Q: What does PBEsol on HSE06 bands with spin–orbit coupling give for B3 AlAs (under uniaxial strain of +1% in the [111] direction)?
A: The orientation-averaged electron mobility at room temperature is 441.2 cm² V⁻¹ s⁻¹, the electron mobility μ$_{e}$ in the loading direction at room temperature is 480.9 cm² V⁻¹ s⁻¹, the average electron mobility perpendicular to the stress at room temperature is 421.3 cm² V⁻¹ s⁻¹, the direction-averaged hole drift mobility at room temperature is 240.3 cm² V⁻¹ s⁻¹, the hole mobility along the stress direction at room temperature is 100.2 cm² V⁻¹ s⁻¹ and the average μ$_{h}$ normal to the stress axis at room temperature is 310.3 cm² V⁻¹ s⁻¹.
As measured, unstrained AlAs (F-43m) has a hole mobility of 105 cm²/(V s) (300 K, Hall mobility, relatively pure samples). As measured, unstrained AlAs (zincblende, F-43m) has an electron mobility of 280 cm²/(V s) (300 K).

Task: estimate the r2SCAN result for B2 RhIn.
Answer: D(E) averaged from about 0.2 eV below to about 0.2 eV above E$_{F}$ 0.591 states/eV per atom and avg. Fermi velocity v$_{F}$ 4.160 10⁵ m/s

Q: What does PBE give for antifluorite K$_{2}$O (Fm$\bar{3}$m, cubic) (remark: without LO-TO splitting)?
A: The top zone-centre optical mode is 193 cm⁻¹.

Task: estimate the PBEsol result for CaNi$_{2}$Ge$_{2}$ (I4/mmm, tetragonal) (same cell size and shape as CaPd$_{2}$Ge$_{2}$).
Answer: D(E) averaged from about 0.2 eV below to about 0.2 eV above E$_{F}$ 0.606 states/eV per atom